Calculated properties

| compound | case | theory | energy of mixing from BiSbTe3 and BiSbSe3 as such sheets [meV/atom] |
|---|---|---|---|
| ordered BiSbTe1.5Se1.5 | 2D sheet | PBE | 14.61 |
| BiSbTe2Se | 2D sheet | PET-OMat-S (machine-learned potential) | 13.12 |